Computed values

Q: What does PBE0-D3(BJ)//ωB97X-D3(BJ) give for the gas-phase dissociative electron attachment e⁻ + Al(iPr)Cl2 → Al(iPr)Cl + Cl⁻ (remark: not checked against measurements)?
A: The thermochemical threshold at 0 K is 1.41 eV.

Task: estimate the B2GP-PLYP-D3(BJ)//ωB97X-D3(BJ) result for the gas-phase dissociative ionization e⁻ + Nb(NtBu)(OH) → Nb(NtBu)⁺ + OH + 2 e⁻ (remark: not checked against measurements; a ground state's spin is unsure).
Answer: thermochemical threshold at 0 K 11.28 eV

Task: estimate the B2GP-PLYP-D3(BJ)//ωB97X-D3(BJ) result for the gas-phase ion-pair formation e⁻ + OSiMe3 → Si(O)Me2⁺ + CH3⁻ + e⁻ (parent molecule: trimethylsiloxyl radical) (remark: not checked against measurements).
Answer: thermochemical threshold at 0 K 10.48 eV

Task: estimate the CCSD(T)//ωB97X-D3(BJ) result for the ionizing electron–NbO(OH)3 collision in the gas phase that yields the NbO(OH)2 cation, a neutral OH fragment and 2 free electrons (remark: not checked against measurements).
Answer: thermochemical threshold at 0 K 12.78 eV

Task: estimate the r²SCAN-D4//ωB97X-D3(BJ) result for the gas-phase electron-impact dissociative ionization PbH$_3$ + e⁻ → H⁺ + PbH$_2$ + 2e⁻ (remark: not checked against measurements).
Answer: thermochemical threshold at 0 K 15.04 eV

Task: estimate the B2GP-PLYP-D3(BJ)//ωB97X-D3(BJ) result for neutral loss of SH on electron ionization of gaseous B(SH)$_3$ (products: B(SH)$_2$⁺ + SH + 2 e⁻) (remark: not checked against measurements).
Answer: thermochemical threshold at 0 K 11.15 eV

Task: estimate the r²SCAN-D4//ωB97X-D3(BJ) result for the gas-phase dissociative ionization e⁻ + CaH → Ca + H⁺ + 2 e⁻ (remark: not checked against measurements).
Answer: thermochemical threshold at 0 K 15.66 eV

Task: estimate the PBE0-D3(BJ)//ωB97X-D3(BJ) result for the gas-phase dissociative electron attachment e⁻ + PtMe(cod) → Pt(cod) + CH3⁻ (cod: 1,5-cyclooctadiene) (remark: not checked against measurements).
Answer: thermochemical threshold at 0 K 2.78 eV

Task: estimate the PBE0-D3(BJ)//ωB97X-D3(BJ) result for the gas-phase DEA pathway of SiCl$_2$(NiPr$_2$) with SiCl$_2$⁻ as the ionic fragment and NiPr$_2$ as the neutral fragment (remark: not checked against measurements).
Answer: thermochemical threshold at 0 K 0.95 eV

Q: What does r²SCAN-D4//ωB97X-D3(BJ) give for the gas-phase dissociative electron attachment e⁻ + WO2(OH)2 → WO2(OH) + OH⁻ (remark: not checked against measurements)?
A: The thermochemical threshold at 0 K is 3.53 eV.

Task: estimate the r²SCAN-D4//ωB97X-D3(BJ) result for the gas-phase dissociative ionization e⁻ + TaCl4(SMe) → TaCl3(SMe)⁺ + Cl + 2 e⁻ (remark: not checked against measurements).
Answer: thermochemical threshold at 0 K 10.57 eV

Task: estimate the PBE0-D3(BJ)//ωB97X-D3(BJ) result for the gas-phase dissociative ionization e⁻ + TaF5(NHMe2) → TaF5⁺ + HNMe2 + 2 e⁻ (remark: not checked against measurements).
Answer: thermochemical threshold at 0 K 14.70 eV

Q: What does B2GP-PLYP-D3(BJ)//ωB97X-D3(BJ) give for the gas-phase ion-pair formation e⁻ + Si(nBu)Cl3 → SiCl3⁻ + nBu⁺ (rearranged) + e⁻ (remark: not checked against measurements)?
A: The thermochemical threshold at 0 K is 8.06 eV.

Q: What does ωB97M-V//ωB97X-D3(BJ) give for gas-phase negative ion formation via e⁻ + IrCl2(OH) → IrCl(OH) + Cl⁻ (remark: not checked against measurements; a ground state's spin is unsure)?
A: The thermochemical threshold at 0 K is -0.97 eV.

Task: estimate the B2GP-PLYP-D3(BJ)//ωB97X-D3(BJ) result for the gas-phase ion-pair formation e⁻ + SiMe3(OiPr) → SiMe2(OiPr)⁺ + CH3⁻ + e⁻ (remark: not checked against measurements).
Answer: thermochemical threshold at 0 K 9.69 eV

Task: estimate the CCSD(T)//ωB97X-D3(BJ) result for the dissociative attachment process e + SFCl → Cl⁻ + SF in the gas phase (remark: not checked against measurements).
Answer: thermochemical threshold at 0 K -0.79 eV

Task: estimate the r²SCAN-D4//ωB97X-D3(BJ) result for the gas-phase dissociative electron attachment e⁻ + Mo(allyl)(CO) → Mo(CO)⁻ + allyl (remark: not checked against measurements; a ground state's spin is unsure).
Answer: thermochemical threshold at 0 K 2.03 eV

Q: What does B2GP-PLYP-D3(BJ)//ωB97X-D3(BJ) give for the dissociative attachment of a free electron to TaOF$_3$ (gas phase, products TaF$_3$⁻ and O) (remark: not checked against measurements)?
A: The thermochemical threshold at 0 K is 7.35 eV.

Q: What does CCSD(T)//ωB97X-D3(BJ) give for the gas-phase ion-pair dissociation e⁻ + PH$_2$Cl → PHCl⁺ + H⁻ + e⁻ (remark: not checked against measurements)?
A: The thermochemical threshold at 0 K is 11.59 eV.

Task: estimate the r²SCAN-D4//ωB97X-D3(BJ) result for the gas-phase dissociative ionization e⁻ + AlMe3 → AlMe2 + CH3⁺ + 2 e⁻ (remark: not checked against measurements).
Answer: thermochemical threshold at 0 K 13.40 eV

Task: estimate the PBE0-D3(BJ)//ωB97X-D3(BJ) result for the gas-phase dissociative ionization e⁻ + AlBr3(SMe2) → AlBr2(SMe2) + Br⁺ + 2 e⁻ (remark: not checked against measurements).
Answer: thermochemical threshold at 0 K 16.14 eV

Task: estimate the B2GP-PLYP-D3(BJ)//ωB97X-D3(BJ) result for the gas-phase dissociative ionization e⁻ + Zn(OH)(Me-amd) → Zn(OH) + Me-amd⁺ (rearranged) + 2 e⁻ (Me-amd: N,N'-dimethylacetamidinato) (remark: not checked against measurements).
Answer: thermochemical threshold at 0 K 11.84 eV

Task: estimate the r²SCAN-D4//ωB97X-D3(BJ) result for the gas-phase dissociative ionization e⁻ + TaOCl2 → TaOCl + Cl⁺ + 2 e⁻ (remark: not checked against measurements; a ground state's spin is unsure; lacks the spin-orbit correction).
Answer: thermochemical threshold at 0 K 18.45 eV

Q: What does r²SCAN-D4//ωB97X-D3(BJ) give for the gas-phase dissociative ionization e⁻ + AlMe2(CH2Ph) → AlMe(CH2Ph) + CH3⁺ + 2 e⁻ (remark: not checked against measurements)?
A: The thermochemical threshold at 0 K is 13.42 eV.